Simulation summary

elementary step CH3C(C)CH* + * → CH3CC* + CH* on Si-terminated Mo5Si3(110); r²SCAN+rVV10//rev-vdW-DF2 (remark: the same calculation in rev-vdW-DF2 missed its lab check); activation energy from the adsorbed reactant: 0.80 eV
decomposition of adsorbed SiH2OCH(CH2N(CH3)2)(CH3) to adsorbed dmap and adsorbed SiH2 on the Ni/Si-terminated (111) surface of NiSi, dmap: 1-dimethylamino-2-propoxide; rev-vdW-DF2 (remark: this method missed its lab check); activation energy from the adsorbed reactant: 0.13 eV
reaction SiI* → I* + Si* on Ru/Si-terminated CsCl-type RuSi(110); r²SCAN+rVV10//rev-vdW-DF2 (remark: the same calculation in rev-vdW-DF2 missed its lab check); activation energy from the adsorbed reactant: 0.41 eV
decomposition of surface-bound CH2C(CH)CH2 to surface-bound CH2C(C)CH2 and hydrogen adatom on Ru(10-15); rev-vdW-DF2 (remark: this method missed its lab check); activation energy from the adsorbed reactant: 0.03 eV
SiHI(ads) → SiH(ads) + I(ads) on C54-TiSi2(131) (Si/Ti termination, a < b < c); optB88-vdW//rev-vdW-DF2 (remark: the same calculation in rev-vdW-DF2 missed its lab check); activation energy from the adsorbed reactant: 0.03 eV
surface reaction CH3CHCHC_ads → CH2CHCHC_ads + H_ads on NiAl(110), Al/Ni termination; rev-vdW-DF2 (remark: this method missed its lab check); activation energy from the adsorbed reactant: 0.90 eV
the reaction CCHCHCHC* → CHCHCHC* + C* on Si-terminated ZrSi2(021) (axes c < a < b); r²SCAN+rVV10//rev-vdW-DF2 (remark: the same calculation in rev-vdW-DF2 missed its lab check); activation energy from the adsorbed reactant: 0.93 eV
reaction Ir(MeCp)(chd)* → Ir(cyclo[C(CH2)CHCHCHCH])(chd)* + H* on Ir(111) precovered with 5.6 NH per nm², 1.61 nm² cell, chd: 1,3-cyclohexadiene; RPBE//rev-vdW-DF2 (remark: the layer has a lower arrangement that the search missed; the barrier may be too high, as the path starts above the reactants' lowest state; the search may have missed a lower arrangement of the layer; the reactant is unbound in this method, so this means little); activation energy from the adsorbed reactant: 1.35 eV
elementary step Al(CH3)F2* + * → AlF2* + CH3* on Al-terminated Al3Ta(110); optB88-vdW//rev-vdW-DF2 (remark: the same calculation in rev-vdW-DF2 missed its lab check); activation energy from the adsorbed reactant: 0.97 eV; saddle-point energy with respect to the gaseous reactant: -1.13 eV
decomposition of adsorbed CH3CO to adsorbed CH3 and adsorbed CO on the Pt(111) surface; rev-vdW-DF2 (remark: this method missed its lab check); activation energy from the adsorbed reactant: 1.34 eV
decomposition of SiF4* into SiF3* and F* over the Mo/Si-terminated (110) facet of MoSi2 in its tetragonal phase; r²SCAN+rVV10//rev-vdW-DF2 (remark: the same calculation in rev-vdW-DF2 missed its lab check; DFT didn't follow the whole path); activation energy from the adsorbed reactant: 0.59 eV; saddle-point energy with respect to the gaseous reactant: 0.22 eV
the reaction CH3NCH* → CH3N* + CH* on Si-terminated NbSi2(10-12); optB88-vdW//rev-vdW-DF2 (remark: the same calculation in rev-vdW-DF2 missed its lab check); activation energy from the adsorbed reactant: 0.60 eV